{"compound": "CuGaGeSiAs2P2", "space_group": "No. 1", "method": "HSE06", "E_f [eV per atom]": -0.2}
{"compound": "HfAs2S2", "space_group": "No. 164", "method": "r2SCAN+rVV10", "E_f [eV per atom]": -1.1}